Calculations on P-site H in InAlP2 [P-4m2, no. 115] with HSE06 yield a distance from the H atom to its nearest neighbour, Al (charge -2) of 1.58 Å and a displacement of the H atom from the lattice site (charge -2) of 1.09 Å.